Calculated properties

tungsten, single tantalum impurity atom
functional: r²SCAN
heat of solution of Ta on W's site: -0.51 eV
heat of solution of Ta on W's site at saturation: -0.06 eV
change of volume by one atom of Ta on W's site: 1.7 Å³